Calculations on interstitial H near the interface of GeO2 on Ge(110) (1.3 Å into the amorphous GeO2 from interface 2, bonded to 1 O at charge +1, bonded to 1 O at charge -1) with HSE06 hybrid DFT (remark: one site in one model; a metastable level; its rebonding leaves an atom further out short of a bond; the H stays a proton, with its electrons on the stack's own atoms; its depth differs with its charge; this method missed its lab check) yield a (0/-1) charge transition level above the Ge VBM of 0.56 eV, an E_CBM(Ge) − ε(0/-1) of 0.10 eV, a 0/-1 trap level above the valence band edge of amorphous GeO2 of 3.95 eV and an energy from the 0/-1 transition level up to the amorphous GeO2 CBM of 1.24 eV. Calculations on the reaction Si-O + HBr → Si-Br + H-O of one molecule with one Si-O bond in amorphous MgSiO3 (at one 1.73 Å bond picked as typical, with the attacked Si bonded to 4 O, and the leaving O to 2 Si and 1 Mg at angles of 120° and 132° to the bond) with PBE0-D3(BJ) on r²SCAN+rVV10 geometries (remark: a learned potential made the glass) yield a calculated band gap at Γ of the host cell before the molecule is added of 6.18 eV. With r2SCAN meta-GGA, we obtain for an O atom (bonded to 1 Ga and 3 Zn at 1.87 to 2.06 Å) in amorphous gallium zinc oxide with an atomic Ga:Zn ratio of 1:2 (melt-quench model no. 4, without defects) (remark: such values missed their lab check; a learned potential made the glass) a ¹⁷O QCC (C_Q) of -2.32 MHz and an asymmetry η_Q of the quadrupole coupling tensor of 0.09. With r²SCAN+rVV10, we obtain for an MFM capacitor at V = 0 (film: Pca21 Hf0.5Zr0.5O2 (001), both electrodes: TiN (111) with N termination) (8 cation planes thick, ordered alloy, rock-salt TiN strained to fit the film, abrupt single-domain model, polarization counted from cubic fluorite, with 1 O added for each outermost cation at its top interface, at the bottom electrode) (remark: this method missed its lab check; an electrode reconstructed; sensitive to spin; includes any change in the interface's bonding) a change in electron barrier height on polarisation reversal (pointing away from the electrode minus towards it) of -2.24 eV and a λ_eff of -0.170 angstrom. With PBEsol with a finer k-mesh on r²SCAN+rVV10 geometries, we obtain for a short-circuited CoSi2(001)/Hf0.5Zr0.5O2(001)/CoSi2(001) capacitor with a ferroelectric Pca2_1 film and Si-terminated electrodes (8 cation planes thick, ordered alloy, fluorite-type CoSi2 strained to fit the film, abrupt single-domain model, polarization counted from cubic fluorite, with 1/2 O removed and 1/2 F added for each outermost cation at its top interface, at the top electrode) (remark: the same calculation in r2SCAN+rVV10 missed its lab check; the electrode is strained by up to 5.1%; includes any change in the interface's bonding) a change in electron barrier height on polarisation reversal (pointing away from the electrode minus towards it) of -0.66 eV. With r²SCAN ΔSCF on r²SCAN+rVV10 geometries, we obtain for a C atom (bonded to 3 H and N; one of 6 alike) of intact adsorbed SiH(NMe2)3 on clean NiAl(110) (θ = 1.08 nm⁻²) (remark: not checked against measurements; at best metastable, as a reacted form is lower; the hole is probably overscreened in this small cell) a ΔBE(C 1s) vs. C bonded to 3 H and N in SiH(NMe2)3(g) (adsorbate-free surface work function added) of -0.04 eV. Calculations on the gas-phase dissociative ionization e⁻ + NbF5(OMe2) → NbF4(OMe2) + F⁺ + 2 e⁻ with B2GP-PLYP-D3(BJ)//ωB97X-D3(BJ) (remark: not checked against measurements) yield a minimum energy thermochemically required for the reaction at 0 K of 22.79 eV. With transition-state theory on r²SCAN+rVV10, we obtain for the reaction Si-F + H2S → Si-SH + HF of one molecule with one Si-F bond in fluorosilicate glass (SiOF) with 7% F (modelled as Si36F8O68) (at one 1.58 Å bond picked for a low transition state and for a low product, with the attacked Si bonded to 1 F and 3 O, and the leaving F to 1 Si) (remark: not checked against measurements; the glass is a bond-switching model; may be several orders of magnitude too high; no tunnelling or back reaction) a log10 of the rate constant in s⁻¹ from the pre-reaction complex at 25 °C of -19.3 and a log10(r/s⁻¹) for the per-bond rate r at 25 °C and an equilibrium gas pressure of 1 bar of -19.8. With RPBE on r²SCAN geometries, we obtain for dissolved Pt in TiB2 (space group P6/mmm) (rich limits set by the pure elements or spontaneous vacancies, ignoring other compounds) (remark: not checked against measurements; may not be converged with the cell's size; this route is in doubt) a Q_int (equilibrium, Ti-rich, from the most stable site) of 7.80 eV and a Q_int (equilibrium, B-rich, from the most stable site) of 9.02 eV. With RPBE//rev-vdW-DF2, we obtain for the reaction SiH3CH3* → SiH2CH3* + H* on Si-terminated CoSi2(111) precovered with 5.4 CH3 per nm² (slab area 1.12 × 10⁻¹⁴ cm² per cell) (remark: the surface itself rearranges; DFT didn't follow the whole path; it binds differently on the clean surface) an E_TS(covered) − E_TS(clean), both relative to the gas phase of 0.31 eV. With HSE06 hybrid DFT, we obtain for Zr on Al's site in Ga3AlP4 (space group P-43m) (an ordered alloy) (remark: this method missed its lab check on levels) a ZPL energy for hole capture by the 0 charge state of 1.43 eV, an E_rel (h⁺ capture at q = 0) of 0.11 eV, a photoluminescence peak energy for radiative recombination of a valence-band hole with the defect in charge state 0 of 1.32 eV and an emission FWHM at 300 K for hole capture in charge state 0 of 0.18 eV. Calculations on a scandium-for-silicon substitution paired with a silicon monovacancy in 4H-silicon carbide (hk configuration on the Si sublattice, M = 2 μB (q = -1) and 3 μB (q = -2), metastable geometry in the -1 charge state) with DD-r²SCAN (remark: the same atoms are lower as another defect; may be a broken-symmetry spin state; the spin is unsure; the pair isn't bound at some charges; such barriers missed their lab check, and real ones can be far lower) yield a classical electron capture barrier at charge -1 from the configuration coordinate diagram of 2.08 eV and a Marcus activation energy for electron capture by the defect in charge state -1 of 2.03 eV. Calculations on an ordered monolayer of C6H6O (R-OH → RO* + H*, R = phenyl, H* on a surface anion) on pristine m-ZrO2(001) (coverage 3.73 molecules nm⁻², 1 per surface cell) with rev-vdW-DF2 (remark: this kind of calculation missed its lab check; such tilts were far too large) yield a cant angle of the chains from the surface normal of 5 degrees. Calculations on one Ar atom in Y2Si2O7 glass (energetically preferred site in one glass model, centered 2.56 Å from the nearest atom of the unperturbed network, closest approach Ar–O at 2.74 Å) with PBE0-D3(BJ) on r²SCAN+rVV10 geometries (remark: not checked against measurements; a learned potential made the glass) yield a ΔE_sol (free gas → dissolved state, negative if exothermic) of 0.36 eV. With r²SCAN + T-matrix and Boltzmann transport, we obtain for an indium-for-zinc substitution in zinc-blende ZnSe (space group F-43m) (N_defect = 1e20 cm^-3, charge state +1, free-carrier scattering omitted) (remark: this method missed its lab check on dopants that give free carriers) a κ_lat at 300 K with the defects modeled as pure mass disorder of 16.3 W m⁻¹ K⁻¹. With transition-state theory on rev-vdW-DF2 with r²SCAN+rVV10's prefactor, we obtain for a single adatom of Pd on a one-layer-thick MoTe2 sheet (remark: the same calculation in r2SCAN+rVV10 missed its lab check on barriers) a site-to-site jump frequency per path along the easiest direction at 25 °C of 360000 s⁻¹, a site-to-site jump frequency per path along the easiest direction at 100 °C of 9.7e+06 s⁻¹, a site-to-site jump frequency per path along the easiest direction at 250 °C of 4.2e+08 s⁻¹ and a site-to-site jump frequency per path along the easiest direction at 400 °C of 3.4e+09 s⁻¹. With RPBE//r²SCAN+rVV10, we obtain for the reaction Sb(CH3)3(g) → Sb(CH3)2* + CH3* (dissociative adsorption) at the two atoms of one dimer (bare Si and bare Si) on otherwise hydrogen-terminated Si(001)-2×1 surface (simulation box cross-sectional area: 2.36 nm2) (remark: not checked against measurements) an E(pre-reaction complex) − E(surface) − E(gas-phase reactant) of -0.49 eV and an E(product) − E(separated reactants) of -2.04 eV. Calculations on Si substituting for Hf at the 180° domain wall on (010) in ferroelectric orthorhombic (Pca2_1) HfO2 (tetragonal pattern preserved, polar layers aligned, ε = +1% biaxial ⊥ polar axis, q = 0, site (0, 0, 0) in the non-polar parent cell, 53 Å² of wall per defect) with LDA on r²SCAN+rVV10 geometries (remark: not checked against measurements) yield a magnitude of ΔE between the domains on either side of the wall of 0.001 eV. Calculations on Te dopant on the P sublattice at the Ga-core Lomer dislocation (pure edge) in gallium phosphide (space group F-43m) (Burgers vector 1/2⟨110⟩, line along ⟨110⟩, glide plane (001), core structure: 5/7 ring, one defect per 15.4 Å of line) with r2SCAN meta-GGA (remark: the crystal between the cell's cores is strongly sheared) yield a d_NN(Te), bulk, q = +1 of 2.64 angstrom and a Löwdin partial charge of Te in the bulk for the +1 charge state of 0.32 e. With DD-PBE0 on HSE06 geometries, we obtain for a zinc-for-boron substitution in c-boron nitride (charge 0, spin 1/2, about C3v symmetry, nucleus: N with 4 B at 1.56 to 1.57 Å, 2.38 Å from the atom with the most spin, mean of 3 alike) a ¹⁴N Fermi contact hyperfine constant of 5.16 MHz, an axial part b of the ¹⁴N hyperfine interaction (A∥ = a_iso + 2b) of 3.42 MHz, a quadrupolar coupling constant C_Q for nitrogen-14 of 0.38 MHz and a local spin population from Voronoi analysis of 0.053 electrons. With rev-vdW-DF2, we obtain for CCHCHCHC(a) → CCHCHCC(a) + H(a) on RuAl(110)-Al/Ru (remark: not checked against measurements) a ΔE of reaction with adsorbates at infinite separation of 0.33 eV. Calculations on the reaction Si3H8* → SiH3SiH2* + SiH3* on Si-terminated Mo5Si3(110) with harmonic transition-state theory on optB88-vdW//rev-vdW-DF2 (remark: the same calculation in rev-vdW-DF2 missed its lab check on barriers; it probably has a faster way to split; only an estimate, as no saddle converged; a reactant or product has no intact minimum) yield a log10 k_b (s⁻¹ per site, unit coverages) at 300 °C of -3.5. Calculations on gaseous EtCHO (name: propanal) with G0W0@ωB97X-D3(BJ)//ωB97X-D3(BJ) yield a binding energy of occupied level 1, counted from the highest, with levels of like energy grouped of 10.3 eV, a binding energy of occupied level 2, counted from the highest, with levels of like energy grouped of 12.9 eV, a binding energy of occupied level 3, counted from the highest, with levels of like energy grouped of 13.5 eV, a binding energy of occupied level 4, counted from the highest, with levels of like energy grouped of 13.8 eV, a binding energy of occupied level 5, counted from the highest, with levels of like energy grouped of 13.9 eV and a binding energy of occupied level 6, counted from the highest, with levels of like energy grouped of 15.6 eV. Calculations on scandium diffusing by the vacancy mechanism in IrAl (space group Pm-3m) (Ir-site substitutional–vacancy pair, vacancy also on the Ir site) with PBEsol on r²SCAN geometries (remark: not checked against measurements; an upper bound; activation energies built on it missed their lab check) yield a migration barrier in all three dimensions of 4.87 eV and a peak energy of the highest impurity–vacancy exchange step, measured from the most strongly bound impurity–vacancy pair of 1.79 eV.